Calculated properties

Within PBEsol, the hexagonal RhNiP (10-10) surface (space group No. 189) (20.4-Å-thick slab) is found to have an electronic density of states near the Fermi level (within about 0.2 eV) of 0.553 states/eV per atom.

the tetragonal SrAu2Al2 (100) surface (space group No. 139) (4.3-Å-thick slab) was studied in HSE06, where its electronic density of states near the Fermi level (within about 0.2 eV) equals 0.637 states/eV per atom.

Within HSE03, a (100)-oriented film of Ta6Ru5Rh (~12 Å thick ({110} of the parent tetragonal lattice), outermost Ru replaced by Co) is found to have an electronic density of states near the Fermi level (within about 0.2 eV) of 0.652 states/eV per atom.

the tetragonal ScHfSn (100) surface (space group No. 129) (12.5-Å-thick slab) was studied in PBEsol, where its electronic density of states near the Fermi level (within about 0.2 eV) equals 0.964 states/eV per atom.

Within r2SCAN, the tetragonal CaZn4Al2 (101) surface (space group No. 139) (4.1-Å-thick slab) is found to have an electronic density of states near the Fermi level (within about 0.2 eV) of 0.527 states/eV per atom.

cubic Sr2InSn (space group No. 225) was studied in HSE06, where its electronic density of states near the Fermi level (within about 0.2 eV) equals 0.600 states/eV per atom and its mean Fermi speed equals 7.323 10⁵ m/s.

the rhombohedral Mg3TiRh4 (11-20) surface (space group No. 166) (4.3-Å-thick slab) was studied in r²SCAN+D3(BJ), where its electronic density of states near the Fermi level (within about 0.2 eV) equals 0.690 states/eV per atom.

Within HSE06, tetragonal CdSn4Te5 (space group No. 79) is found to have an electronic density of states near the Fermi level (within about 0.2 eV) of 0.080 states/eV per atom.

Within PBEsol+SOC, tetragonal ErCu2Si2 (space group No. 139) is found to have an electronic density of states near the Fermi level (within about 0.2 eV) of 1.378 states/eV per atom, a maximum spin magnetic moment on a single atom of 2.397 Bohr magnetons and a magnitude of the largest atomic orbital magnetic moment of 3.282 Bohr magnetons.

Within LDA, the cubic Ag3ZnIn8 (111) surface (space group No. 221) (11.3-Å-thick slab) (remark: doubtful) is found to have an electronic density of states near the Fermi level (within about 0.2 eV) of 0.432 states/eV per atom.

the orthorhombic Fe2CoPtB2 (110) surface (space group No. 42) (7.4-Å-thick slab) was studied in r2SCAN, where its electronic density of states near the Fermi level (within about 0.2 eV) equals 0.460 states/eV per atom, its near-EF spin polarization equals -55.92 % and its maximum spin magnetic moment on a single atom equals 3.080 Bohr magnetons.

The (10-10) surface of Sc3Rh2In3 (space group P-62m) (19.2 Å film) was studied in LDA (remark: doubtful), where its electronic density of states near the Fermi level (within about 0.2 eV) equals 0.621 states/eV per atom.

The (11-20) surface of PdNiCu2 (space group R-3m) (3.9 Å film) was studied in v2-sregTM, where its electronic density of states near the Fermi level (within about 0.2 eV) equals 0.821 states/eV per atom, its near-EF spin polarization equals -36.46 % and its maximum spin magnetic moment on a single atom equals 0.657 Bohr magnetons.

the orthorhombic YCoGe2 (100) surface (space group No. 63) (10.2-Å-thick slab) was studied in PBEsol, where its electronic density of states near the Fermi level (within about 0.2 eV) equals 0.776 states/eV per atom.

the cubic MgAuSb (110) surface (space group No. 216) (6.8-Å-thick slab) was studied in v2-sregTM, where its electronic density of states near the Fermi level (within about 0.2 eV) equals 0.296 states/eV per atom.

the orthorhombic TaCo (010) surface (space group No. 63) (4.1-Å-thick slab) was studied in r2SCAN, where its electronic density of states near the Fermi level (within about 0.2 eV) equals 1.341 states/eV per atom.

the orthorhombic Ti2Pt3 (001) surface (space group No. 63) (9.2-Å-thick slab) was studied in r2SCAN, where its electronic density of states near the Fermi level (within about 0.2 eV) equals 0.616 states/eV per atom.

monoclinic MgBi2 (space group No. 12) was studied in OFR2, where its electronic density of states near the Fermi level (within about 0.2 eV) equals 0.409 states/eV per atom.

the orthorhombic Ti3MoPt (010) surface (space group No. 63) (7.9-Å-thick slab) was studied in PBEsol, where its electronic density of states near the Fermi level (within about 0.2 eV) equals 1.173 states/eV per atom.

Within PBEsol, the tetragonal BaAg2GaSn (100) surface (space group No. 129) (7.1-Å-thick slab) (remark: doubtful) is found to have an electronic density of states near the Fermi level (within about 0.2 eV) of 0.485 states/eV per atom.

hexagonal CaZnGe (space group No. 189) was studied in r²SCAN+SOC, where its electronic density of states near the Fermi level (within about 0.2 eV) equals 0.084 states/eV per atom.

Within WC, tetragonal WNi2Cu (space group No. 123) is found to have an electronic density of states near the Fermi level (within about 0.2 eV) of 0.551 states/eV per atom and a mean Fermi speed of 4.355 10⁵ m/s.

the orthorhombic SrMg5Pd2 (010) surface (space group No. 71) (8.2-Å-thick slab) was studied in r2SCAN (remark: doubtful), where its electronic density of states near the Fermi level (within about 0.2 eV) equals 0.481 states/eV per atom.

the hexagonal La2RhAs2 (11-20) surface (space group No. 194) (6.4-Å-thick slab) was studied in PBEsol, where its electronic density of states near the Fermi level (within about 0.2 eV) equals 0.896 states/eV per atom.

the rhombohedral Co5Cu2 (11-20) surface (space group No. 166) (6.2-Å-thick slab) was studied in r²SCAN+rVV10, where its electronic density of states near the Fermi level (within about 0.2 eV) equals 0.673 states/eV per atom, its near-EF spin polarization equals -58.36 % and its maximum spin magnetic moment on a single atom equals 2.106 Bohr magnetons.

tetragonal Mg4ZnSn3 (space group No. 123) was studied in r²SCAN+D3(BJ)-ATM, where its electronic density of states near the Fermi level (within about 0.2 eV) equals 0.383 states/eV per atom.

Within HISS, the monoclinic CoPdNi (100) surface (space group No. 12) (10.6-Å-thick slab) is found to have an electronic density of states near the Fermi level (within about 0.2 eV) of 0.264 states/eV per atom, a near-EF spin polarization of -19.56 % and a maximum spin magnetic moment on a single atom of 2.341 Bohr magnetons.

Within r2SCAN, the (10-10) surface of Zr3Rh2AuAl3 (space group P-62m) (6.3 Å film) is found to have an electronic density of states near the Fermi level (within about 0.2 eV) of 0.763 states/eV per atom.

the orthorhombic Co2PtNi4 (100) surface (space group No. 44) (5.1-Å-thick slab) was studied in BEEF-vdW, where its electronic density of states near the Fermi level (within about 0.2 eV) equals 1.494 states/eV per atom, its near-EF spin polarization equals -76.61 % and its maximum spin magnetic moment on a single atom equals 1.993 Bohr magnetons.

The (0001) surface of Au2Ga2Sn (space group P63/mmc) (6.4 Å film) was studied in HSE06 (remark: doubtful), where its electronic density of states near the Fermi level (within about 0.2 eV) equals 0.459 states/eV per atom.

the tetragonal Al4Si (101) surface (space group No. 87) (13.5-Å-thick slab) was studied in PBEsol (remark: doubtful), where its electronic density of states near the Fermi level (within about 0.2 eV) equals 0.371 states/eV per atom.

Within HSE06, the orthorhombic V3W3Cr2 (010) surface (space group No. 71) (6.4-Å-thick slab) is found to have an electronic density of states near the Fermi level (within about 0.2 eV) of 0.769 states/eV per atom.